Calculated properties

[GGA-PBEsol] w-InN, Si on the N site, doped at 1 in 18, biaxially strained by -1.5% in the (0001) plane (remark: doubtful: the moment doesn't fit the electron count, so bands are partly filled on this k-mesh): total spin moment ms of the cell = 0.703 μ_B, maximum site-projected spin moment = 0.107 μ_B
[MS2] wurtzite AlAs in P63mc, Ge substituting for Al, 1 in 18 (remark: doubtful): total spin moment ms of the cell = 0.499 μ_B, maximum site-projected spin moment = 0.047 μ_B
[GGA-PBE] cubic CsAlO2 in No. 227, Hg on the Al site, substitution level 1/8: total spin moment ms of the cell = 1 μ_B, maximum site-projected spin moment = 0.165 μ_B
[GGA-PBEsol] rhombohedral K4ZnP2 in No. 166, Eu on the K site (10-fold site), substitution level 1/16 (remark: doubtful): total spin moment ms of the cell = 7.007 μ_B, maximum site-projected spin moment = 6.796 μ_B
[GGA-PBE] trigonal ordered Sn0.0625Ge0.8125Si0.125 in No. 156, neutral vacancy on the Sn sublattice, supercell of 64 atoms (remark: doubtful: the moment doesn't fit the electron count, so bands are partly filled on this k-mesh): total spin moment ms of the cell = 1.633 μ_B, maximum site-projected spin moment = 0.132 μ_B
[PBEsol+D3(BJ)] orthorhombic ordered Ge0.25Si0.75O2 in No. 71, Bi on the Si site (site 1 of 2), substitution level 1/9 (remark: doubtful): total spin moment ms of the cell = 0.332 μ_B, maximum site-projected spin moment = 0.083 μ_B
[GGA-PBEsol] CaPdF6 in R-3, Sc substituting for Ca, 1 in 4: total spin moment ms of the cell = 1 μ_B, maximum site-projected spin moment = 0.210 μ_B
[AM05] monoclinic MnSe in No. 12, Cl on the Se site, doped at 1 in 18, biaxially strained by +2% in the (11-20) plane (remark: doubtful): total spin moment ms of the cell = 0.002 μ_B, maximum site-projected spin moment = 4.075 μ_B
[GGA-PBEsol] cubic ordered Al0.25Ga0.75P in No. 215, neutral antisite Al on the P sublattice, supercell of 32 atoms (remark: doubtful: the moment doesn't fit the electron count, so bands are partly filled on this k-mesh): total spin moment ms of the cell = 0.887 μ_B, maximum site-projected spin moment = 0.072 μ_B
[PBEsol0] wurtzite H4NF, S on the N site, substitution level 1/6 (remark: doubtful): total spin moment ms of the cell = 0.500 μ_B, maximum site-projected spin moment = 0.006 μ_B
[rev-vdW-DF2] trigonal ordered MoS0.75SeTe0.25 in No. 156, neutral antisite Mo on the S sublattice (site 1 of 3), supercell of 36 atoms: total spin moment ms of the cell = 1.988 μ_B, maximum site-projected spin moment = 1.315 μ_B
[r²SCAN] rhombohedral MgScAlO4 in No. 160, Cd on the Al site, substitution level 1/4: total spin moment ms of the cell = 1 μ_B, maximum site-projected spin moment = 0.267 μ_B